Computed values

We ran SCAN on monoclinic CaLaY2Te4 (space group P2/m, No. 10) and found that its density of states within about 0.4 eV of the Fermi energy is 0.517 states/eV per atom.